DFT results

[PBEsol] InGa2AlN2As2 [Pm], at 2 GPa (remark: without LO-TO splitting): highest Γ-point phonon frequency = 582 cm^-1
[PBEsol] Sr2ScSbO6 [I4/m], +1.6% biaxial strain in the (110) plane (remark: without LO-TO splitting): highest Γ-point phonon frequency = 743 cm^-1